Formula & System & Functional & Remark & Onset of the O K-edge absorption (where the cross-section reaches 0.25 Mb) [eV] & Centroid of the O K-edge absorption (over 528 to 548 eV) [eV] & Peak energy of the O K-edge absorption (1st of 2 peaks) [eV] & Peak energy of the O K-edge absorption (2nd of 2 peaks) [eV] \\
\hline
amorphous GaZnO_x (Ga/Zn = 5/1) & O atom (neighbours Ga at 1.88 Å (which has 4 O), Ga at 1.88 Å (5 O), Ga at 2.05 Å (6 O)), quenched sample #2, defects: none, rearranged to lower energy, broadening: 1 eV, energy calibration: measured ZnO peak & r²SCAN with a full core hole & such values missed their lab check; a learned potential made the glass & 532.55 & 538.65 & 535.5 & 538.1 \\